{"compound": "B3N2P", "space_group": "Fmm2", "system": "at 1 GPa", "method": "PBE0", "strong-absorption onset (α = 10 μm⁻¹) [eV]": 3.959, "optical reflectance for 589 nm light [%]": 17.36, "refractive index at a wavelength of 589 nm": 2.428, "k at 589 nm": 0.000, "refractive index at a wavelength of 193 nm": 1.805, "k at 193 nm": 0.810}
{"compound": "Ti3Se4", "space_group": "C2/m", "method": "TM", "remark": "doubtful", "largest local magnetic moment (spin contribution) [Bohr magnetons]": 0.381}
{"compound": "Cr2TaMoC4", "space_group": "Pmm2", "system": "+1.5% uniaxial strain along [010], other dimensions held", "method": "r2SCAN", "average distance from each atom to its closest neighbor [angstrom]": 2.102, "shortest Ta–neighbor distance in the first coordination shell [angstrom]": 2.229, "maximum distance from Ta to its first-shell neighbors [angstrom]": 2.255}
{"compound": "TiPt2Si6", "space_group": "P-3m1", "method": "RPA@r2SCAN", "E_f [eV per atom]": -0.3}
{"compound": "ZnSbAs", "space_group": "P3m1", "system": "-4.5% biaxial strain parallel to (0001)", "method": "r2SCAN", "strain along the (0001) plane normal [%]": 4.341}
{"compound": "Mo2AlN", "space_group": "P6_3/mmc", "method": "HSE06", "calculated band-gap energy [eV]": 0.0}
{"compound": "WPbO4", "space_group": "P2_13", "system": "with the lattice vectors of WSnO4", "method": "AM05", "average electron effective mass [m_0]": 2.92}
{"compound": "LiScRhPt", "space_group": "F-43m", "method": "PET-MAD-S 1.6 (machine-learned potential)", "polycrystalline longitudinal elastic wave velocity v_l [km/s]": 4.315, "shear sound speed (polycrystalline) [km/s]": 2.178, "elastic-constant Debye temperature T_D [K]": 295.7}
{"compound": "FeGa4", "space_group": "P4/mmm", "method": "PBEsol+SOC", "net magnetization [μ_B/atom]": 0.3}
{"compound": "Sc4CoAg3", "space_group": "P4/mmm", "system": "+2.4% uniaxial strain parallel to [001]", "method": "r2SCAN", "N(E) within ~0.2 eV of E_F [states/eV per atom]": 0.685, "spin polarization P close to the Fermi level [%]": 4.86, "largest local magnetic moment (spin contribution) [Bohr magnetons]": 1.399}
{"compound": "BaPb2", "space_group": "Pnma", "method": "HSE06", "remark": "doubtful: the gap is so narrow that the bands may be crossed or inverted", "calculated E_g (direct) [eV]": 0.414}
{"compound": "SnSiTe3", "space_group": "P-31m", "system": "+1.5% (0001) biaxial strain, out-of-plane dimension fixed", "method": "HSE06", "N(E) within ~0.2 eV of E_F [states/eV per atom]": 0.346}
{"compound": "AgAuGa2Se4", "space_group": "I-4", "system": "+1.5% uniaxial strain parallel to [100]", "method": "SevenNet-l3i5 (machine-learned potential)", "strain energy E_s [meV/atom]": 0.457, "σ (uniaxial, tension positive) [GPa]": 0.421}
{"compound": "MnRh2WO8", "space_group": "Cmmm", "system": "-3.6% (100) biaxial strain, out-of-plane dimension fixed", "method": "HSE06", "net magnetization [μ_B/atom]": 0.3}
{"compound": "Zr4MoN4", "space_group": "I4/m", "system": "-1.5% biaxial strain parallel to (001)", "method": "MS-PBEl", "N(E) within ~0.2 eV of E_F [states/eV per atom]": 0.193, "strain energy E_s [meV/atom]": 11.26, "average in-plane stress (σ_xx + σ_yy)/2 (tensile > 0) [GPa]": -9.625}
{"compound": "TaMo3S8", "space_group": "Imm2", "system": "at 3 GPa", "method": "SCAN+rVV10", "N(E) within ~0.4 eV of E_F [states/eV per atom]": 0.245}
{"compound": "C20H17ClN2O4", "space_group": "P1", "system": "under an applied pressure of 8 GPa", "method": "PBEsol0", "calculated band-gap energy [eV]": 4.6}
{"compound": "Na2H4AlO4Cl", "space_group": "P4/nmm", "method": "PBEsol", "E_f [eV per atom]": -1.7}
{"compound": "In3GaTa4O16", "space_group": "C2", "method": "MN15-L", "calculated E_g (direct) [eV]": 4.740}
{"compound": "CdCr2VO6", "space_group": "R3", "system": "R3 chemical order, 100% hetero-pairs", "method": "SOGGA11", "net magnetization [μ_B/atom]": 0.7}
{"compound": "SrZnSi2O6", "space_group": "R-3", "method": "SOGGA", "atomic volume [Å³/atom]": 12}
{"compound": "Hf2ZrTiSe8", "space_group": "C2/m", "method": "rev-vdW-DF2", "a [angstrom]": 12.80, "b-axis lattice constant [angstrom]": 7.389, "unit cell dimension c [angstrom]": 7.621, "theoretical density [g cm⁻³]": 6.273, "average distance from each atom to its closest neighbor [angstrom]": 2.626, "β angle of the conventional unit cell [°]": 124.0}
{"compound": "YTaO4", "space_group": "P21", "method": "r2SCAN", "calculated band-gap energy [eV]": 3.6, "experimental value": "YTaO4 (phase not stated): optical gap = 5.0 eV (luminescence excitation spectrum)"}
{"compound": "BaPtPb3", "space_group": "I4mm", "method": "r2SCAN", "B_0 [GPa]": 55}